First-principles data

Crystal & Case & Method & Result \\
\hline
initially bare Cu(111), then modified (added Br: 4.6 per nm²) & recoil ejection of Br from the surface, kick along the outward normal to the Br atom, which has 3 Br-Cu bonds to the surface and lies 0.01 Å below the highest atom, 0.66 nm² cell at 0 K, one trajectory after a recoil of 3.613 eV & r²SCAN molecular dynamics & restoring force F acting on the recoiling Br atom at 17.54 fs 1.63 eV/Å; restoring force F acting on the recoiling Br atom at 38.74 fs 1.64 eV/Å; restoring force F acting on the recoiling Br atom at 64.41 fs 1.23 eV/Å; restoring force F acting on the recoiling Br atom at 90.59 fs 0.83 eV/Å; restoring force F acting on the recoiling Br atom at 126.33 fs 0.47 eV/Å \\
bare p(2×2) buckled-dimer (100) surface of silicon modified by adding 1.7 HBr per square nanometer & recoil ejection of Br from the surface, outermost Br atom with 1 Br-Si bond to the surface, 5.03 eV recoil along the outward surface normal, 1.18 nm² cell, 0 K, single trajectory & r²SCAN molecular dynamics & restoring force F acting on the recoiling Br atom at 16.19 fs 2.21 eV/Å; restoring force F acting on the recoiling Br atom at 31.59 fs 2.18 eV/Å; restoring force F acting on the recoiling Br atom at 51.39 fs 1.85 eV/Å; restoring force F acting on the recoiling Br atom at 77.79 fs 1.28 eV/Å; restoring force F acting on the recoiling Br atom at 106.39 fs 0.57 eV/Å; restoring force F acting on the recoiling Br atom at 141.59 fs 0.24 eV/Å \\